Ga2InSb3 (space group R3) / DFT-PBEsol / theoretical energy band gap: 0.00 eV
CdSbSe3 (space group C2/m) / PBE+D3(BJ) / volume per atom: 27.0 Å³/atom
Ba2Fe3LaO7 (space group Fmmm) / PBE+U / maximum local spin moment: 4.150 Bohr magnetons
AlGaIn2P4 (space group P3m1), on the lattice of In2GaAlAs4 / DFT-PBE / single-crystal elastic constant C33: 97.35 GPa / single-crystal elastic constant C44: 29.33 GPa
TiP (titanium phosphide) (space group Fm-3m) / DFT-PBEsol / single-crystal elastic constant C44: 58.23 GPa / VRH Poisson's ratio: 0.250 / polycrystalline longitudinal sound velocity: 7.804 km s⁻¹ / transverse sound velocity vt of the polycrystalline aggregate: 4.504 km s⁻¹ / θD from the mean sound velocity: 603.8 K
Ge5NbSiW2 (space group Cm) / DFT-PBEsol / near-Fermi-level density of states (DOS, window half-width ≈ 0.2 eV): 0.315 states/eV per atom
Sn2Si3Ge5 (space group I-4m2), -0.8% uniaxial strain along [110] / GFN1-xTB (tight binding) / strain-induced change in total energy: 0.320 meV per atom / applied uniaxial stress (σ > 0 for tension): -0.517 GPa
antifluorite Na2S (space group Fm-3m) / DFT-PBEsol / theoretical direct band gap: 2.339 eV